First-principles data

RPBE//r²SCAN+rVV10 gives the reaction O-Mo(NtBu)2(NMe2)* + H → O-Mo(NtBu)2* + HNMe2 (ligand's removal by a hydrogen atom; following O-H* + Mo(NtBu)2(NMe2)2 → O-Mo(NtBu)2(NMe2)* + HNMe2; the grafted Mo is bonded to one O of the surface) on alpha-cristobalite SiO2 (101) surface, single silanol coverage 4.9 /nm² (periodic surface cell, 1.63 nm²) (remark: not checked against measurements) a transition-state energy relative to the separated reactants of -0.26 eV, a backward barrier from the adsorbed products of 1.39 eV and an overall reaction barrier, maximum energy rise from any state to a subsequent state, including product desorption of 0.47 eV. rev-vdW-DF2 predicts that solid C5H10Si (SMILES C#C[Si](C)(C)C) (molecular crystal, space group P21, 6 formula units per primitive cell) has a volumetric mass density of 0.966 g/cc, a lattice parameter along the unique axis of 5.578 Å and a lowest optical phonon frequency at q = 0 of 26 cm-1. DFT-PBEsol gives polar orthorhombic (Pca21) ZrO2 with Ce on 18.8% of the cation sites (stress-free, one quasi-random Zr26Ce6O64 cell, single domain, axis 1 the long one and 3 along the polarization as counted from fluorite) (remark: not checked against measurements) a piezoelectric tensor component d33 of -2.5 pm/V, a piezoelectric tensor component d31 of 0.2 pm/V, a piezoelectric tensor component d32 of -2.7 pm/V, a piezoelectric tensor component d15 of -1.0 pm/V, a piezoelectric tensor component d24 of 11.7 pm/V and a thin-film piezoelectric coefficient d33,f along c, substrate-clamped of -3.41 pm/V. B2GP-PLYP-D3(BJ)//ωB97X-D3(BJ) predicts that the gas-phase ion-pair formation e⁻ + Te(SiMe3)Cl → Te(SiMe3)⁺ + Cl⁻ + e⁻ (remark: not checked against measurements) has a thermochemical onset at 0 K of 6.92 eV. DFT-r2SCAN gives a tin–hydrogen defect pair (Sn_Zn–H_i) in wurtzite ZnO (charge +1, atom: O with 1 H at 0.98 Å and 3 Zn at 2.03 to 2.04 Å, 1.0 Å from the defect) a QTAIM atomic charge of O in the ground state of -1.27 e and a defect-induced change in the Bader charge on oxygen of 0.00 e. HSE06 (partly with r²SCAN force constants) + T-matrix and Boltzmann transport gives As on Ga's site in α-Ga2O3 (R-3c) (neutral, 1e20 defects/cm³, averaged over directions) (remark: the same calculation in r2SCAN missed its lab check; may not be converged in the phonon mesh) a lattice thermal conductivity reduction at room temperature of 16 % and a defect-induced thermal resistivity at room temperature of 13 m K/kW. r²SCAN+rVV10 predicts that the reaction BH3 → BH2* + H* (dissociative adsorption) on uncovered Ir(111) surface (periodic surface cell, 1.02 nm²) has a ZPE correction to the adsorption energy of the unreacted adsorbed state of 0.00 eV. RPBE//r²SCAN+rVV10 gives the reaction C5H4N* + H2O → pyridine + OH* at a full inhibitor layer of pyridine (bound by pyridine → C5H4N* + ½ H2; 4.5 per nm²) on pristine (100) surface of TiN (simulation cell cross-section 1.78 nm²) (remark: r2SCAN+rVV10 missed its lab check on layers' densities and losses) an energy barrier with respect to the adsorbed state of 0.24 eV, a transition-state energy relative to the separated reactants of 0.17 eV, an energy of the adsorbed products relative to the separated reactants of -0.95 eV, a net reaction energy with reactants and products at infinite separation of -1.69 eV and an energy of desorption of the volatile product of -0.74 eV. LAK on r²SCAN geometries gives an O atom (bonded to 3 In; to 2 In and 1 Zn without the defect; 2.57 Å from the defect) at interstitial H (charge -1; as H on metal; nearest metals Zn at 1.6 Å, In at 2.1 Å, Zn at 2.6 Å, Zn at 2.7 Å and Zn at 3.1 Å) in amorphous InGaZnO_x (In/Ga/Zn molar ratio 3/1/2) (remark: such values missed their lab check; a learned potential made the glass; usually not the lowest form at this charge) a ¹⁷O quadrupolar coupling constant C_Q of 4.64 MHz. PBE0-D3(BJ) on r²SCAN+rVV10 geometries predicts that one N2 molecule in Si4O5N2 with an amorphous structure (bottleneck in one glass model, ring made of 7 Si, 3 N and 4 O atoms, centred 2.18 Å from the nearest unperturbed host atom, closest guest–host contact N–O at 2.36 Å) (remark: not checked against measurements; a learned potential made the glass) has an activation energy for permeation, from the gas phase to the top of the easiest path through the glass of 2.29 eV and an energy barrier for diffusion along the easiest path through the glass (highest point minus lowest-energy site) of 2.36 eV. r²SCAN+rVV10 predicts that a fully strained (unrelaxed in-plane) epitaxial Pt layer on Nb(110) (3 ML) has a work function of 5.67 eV, a shortest interfacial bond length to substrate Nb of 2.69 Å, an average Bader charge of the first-layer atoms of -0.52 e, an abs(m_s) per atom in the topmost layer, Hirshfeld partitioning of 0.26 μ_B and a first moment of the top layer's d-projected DOS relative to E_F of -2.09 eV. DFT-r2SCAN gives the hcp Ru(0001) / C49 HfSi2(001) junction (listed bottom to top, common cell with 17:4 surface unit cells, peak strain 1.8%, successive crystals' close-packed directions rotated 11°) (remark: an idealized interface) an interlayer distance, lower Ru to upper HfSi2 of 2.06 Å, an interfacial Ru-Si bond length (shortest), lower Ru and upper HfSi2 of 2.31 Å and an interfacial Ru-Hf bond length (shortest), lower Ru and upper HfSi2 of 2.50 Å. scalar-relativistic r²SCAN gives an isolated neutral H–Ir atom pair (lowest-energy spin-unrestricted solution found) a mean-square total spin ⟨S²⟩ at a distance of 0.7 Å of 1.00, a mean-square total spin ⟨S²⟩ at a distance of 0.8 Å of 1.00, a mean-square total spin ⟨S²⟩ at a distance of 0.9 Å of 2.00, a mean-square total spin ⟨S²⟩ at a distance of 1 Å of 2.00, a mean-square total spin ⟨S²⟩ at a distance of 1.1 Å of 2.00 and a mean-square total spin ⟨S²⟩ at a distance of 1.2 Å of 2.00. transition-state theory on PBE0-D3(BJ) predicts that the gas-phase reaction Mo(OMe)6 → MoH(OMe)5 + HCHO (remark: not checked against measurements) has a log10 k_uni (s⁻¹) in the high-pressure limit at 200 °C of -10.1, a log10 k_uni (s⁻¹) in the high-pressure limit at 300 °C of -6.0 and a log10 k_uni (s⁻¹) in the high-pressure limit at 400 °C of -3.1. ωB97M-V//ωB97X-D3(BJ) gives the reaction LaCl2I⁺(g) → LaClI(g) + Cl⁺(g) (remark: not checked against measurements) a dissociation energy at 0 K of 9.30 eV. B3LYP-D4/C-PCM predicts that the second transition state in the aqueous cleavage of the Si-F bond of Si(SiH3)3-F (a cluster model of silicon after a halogen's etch) by H3PO4 (3 further explicit waters, etchant at 1 mol/L, associative path; at this point: Si-F breaks and H transfer) has a Si-F bond distance (bond to the leaving group) of 2.224 Å and a magnitude of the unstable-mode frequency of 92 cm-1. HSE06 (relaxed in HSE06) predicts that interstitial hydrogen in amorphous In2O3 (number of atoms: 180, sample index: 7, Fermi level: CBM, reference: ½H2) (remark: a learned potential made the glass; not checked against measurements; corrected for the glass's own relaxation) has a lowest defect formation energy over all sites, charge state +1 of -1.32 eV. r²SCAN with spin–orbit coupling gives alpha′-InAg3 (remark: not checked against measurements) a ballistic conductance per unit area across the (001) plane of 0.785 ×10¹⁵ S/m², a ballistic conductance per unit area across the (110) plane of 0.837 ×10¹⁵ S/m², a ballistic conductance per unit area across the (111) plane of 0.822 ×10¹⁵ S/m² and a ballistic conductance per area, mean over all planes of 0.816 ×10¹⁵ S/m². DFT-PBEsol gives Ni-site S at the coincidence interface of NiAl(110) on O-terminated α-quartz SiO2(0001) (Γ = 1/1.74 atoms/nm², 15:8 interface supercell, twisted by 30°, SiO2 lattice strained 2.9% and 0.8%) (remark: the same calculation in r2SCAN missed its lab check; an idealized interface, with no sites tried inside the SiO2; the partner has distorted; a lower, rearranged form isn't counted; the conductor would break within itself first; the fracture surfaces are metastable; the bare oxygen-rich face may have a lower form) a ΔW_sep per solute atom (Rice-Wang), solute on the NiAl fracture surface, negative for embrittlement of -0.65 eV. RPBE//rev-vdW-DF2 gives the reaction Ni(CH3C(O)CHC(CH2)O)(acac)* → Ni(acac)* + CH3C(O)CHC(CH2)O* on Si-terminated NiSi2(111) (acac: acetylacetonate) (remark: this method puts whole depositions too far uphill) an energy change of the surface reaction, each species adsorbed on its own of -0.88 eV. DFT-r2SCAN predicts that a cobalt substitutional on silicon (Co_Si) in zincblende SiGe (ordered-alloy cell, N↑ − N↓ equivalent to 1 μB with defect charge 0 and 2 μB with defect charge -1) (remark: may be a broken-symmetry spin state; such barriers missed their lab check, and real ones can be far lower) has a ΔE_b for e⁻ capture (Marcus), initial charge state 0 of 0.95 eV and a Marcus barrier for valence-band hole capture by the -1 charge state of 0.33 eV. r²SCAN+rVV10 gives the reaction Ca* + 2 F* + 2 Sn(acac)2(g) → Ca vacancy + Ca(acac)2(g) + 2 SnF(acac)(g) at a top Ca atom (originally bonded to 7 F) on CaF2 surface with (111) orientation (1.52 nm^2 surface supercell) (remark: this method missed its lab check on which materials etch) a net reaction energy per atom removed of 4.93 eV. ωB97X-D3(BJ) gives gaseous SiCl3(NH3) (name: amminetrichlorosilicon) a highest Hirshfeld atomic spin density on any Cl atom of 0.15 and a Hirshfeld spin population on coordinated ammonia of 0.13. HISS gives a rhenium substitutional on silicon (Re_Si) in β-Si3N4 (M_tot = 1 μ_B at q = 0, M_tot = 0 μ_B at q = -1) (remark: such values missed their lab check) a vertical emission energy for radiative electron capture at charge state 0 of 1.94 eV, a vertical photoionization energy for electron emission from charge state -1 of 3.36 eV, a vertical emission energy for radiative hole capture at charge state -1 of 3.27 eV and a vertical valence-band-to-defect transition energy, initial charge 0 of 4.69 eV. detailed balance with unit sticking on r²SCAN+rVV10//rev-vdW-DF2 predicts that NH3 adsorbed on Hf/N-terminated HfN(100) (remark: the same calculation in rev-vdW-DF2 missed its lab check on binding energies; the program warned about an electronic state) has a log10 k_des (s⁻¹) at 200 °C of 3.4, a log10 k_des (s⁻¹) at 300 °C of 5.4 and a log10 k_des (s⁻¹) at 400 °C of 6.7. DFT-r2SCAN predicts that antipolar Pbca-Hf0.5Zr0.5O2 with 6.25% of the host cations replaced by gallium and 1.56% of the oxygen sites left vacant to compensate (polar-phase (111) in-plane lattice, ε_∥ = 0%, this phase in its lowest-energy epitaxial orientation, single quasirandom Hf15Zr15Ga2O63 supercell) (remark: not checked against measurements) has a total energy difference with respect to the Pca2_1 ferroelectric film of 0.4 meV per formula unit. r²SCAN on r²SCAN+rVV10 geometries gives a surface Zr atom (bonded to 6 O, and to O of the adsorbate; 1.6 Å below the adsorbate-free surface's top heavy atom) beside reacted MeSO3H (split into CH3O3S (on Zr) and H (on O)) on hydroxylated monoclinic ZrO2(-111), with 4.5 bridging OH per nm² (coverage 0.75 per nm²) (remark: other products may be lower) a Q_Bader of Zr (ground state) of 2.66 e and a Bader charge on Zr in the core-hole state, including the charge of the hole of 2.72 e. PBE0-D3(BJ)//ωB97X-D3(BJ) predicts that e + NH2I → I + NH2+ + 2e (dissociative ionization, gas phase) (remark: not checked against measurements) has a thermochemical onset at 0 K of 12.90 eV. r²SCAN-D4//ωB97X-D3(BJ) (ωB97X-V for some structures) gives the gas-phase reaction MoOCl4 + Si(OH)(CH3)(OSiH3)2 → Mo(OSi(CH3)(OSiH3)2)(OH)Cl4 (second reactant: a molecular model of a silanol beside a methyl; surface modeled: a low-k organosilicate) (remark: not checked against measurements) an activation enthalpy at 298 K relative to the separated reactants on the singlet surface of 64.0 kJ mol⁻¹. RPBE//rev-vdW-DF2 gives the reaction SiH2F* → SiH2* + F* on Mo(321) (remark: not checked against measurements) an energy change of the surface reaction, each species adsorbed on its own of -0.35 eV. HSE06 + transition-state theory with a kT/h prefactor predicts that a Si dangling bond (backed by three Si, a centre of the Pb family) near the interface of (001) silicon with a Si4O5N2 overlayer (0.9 Å into the Si from interface 1, total charge +1, reaction: Si-H → bare Si + H in a nearby bond) (remark: one path at one site in one model; the products have a lower arrangement; this method missed its lab check) has a log10 of the ZPE-corrected reverse rate constant in s⁻¹ at 125 °C of 8.2 and a log10 of the ZPE-corrected reverse rate constant in s⁻¹ at 400 °C of 10.3. r²SCAN+rVV10 gives the perovskite compound SrHfO3 ((111) film, 0% biaxial epitaxial strain, Pnma) (remark: not checked against measurements) a strain energy E_strain relative to the zero-stress cell of 0.1 meV per formula unit and an average in-plane stress (tensile positive) of 0.2 GPa.